Computed values

Q: What does r²SCAN+rVV10 give for a 2-atom W cluster on TiN(111), with a full layer of O in the places of the next N, and H on one O in three (lowest-energy 3D or upright configuration) (remark: an idealized termination)?
A: The minimum intra-cluster W-W bond length is 2.19 Å, the closest contact with a surface O atom is 2.01 Å, the cluster charge by Bader (QTAIM) partitioning is 0.85 e, the net spin magnetisation of the cluster by Hirshfeld partitioning is 1.7 Bohr magnetons and the adhesion energy relative to the free cluster frozen in its supported geometry (positive = bound) is 2.35 eV.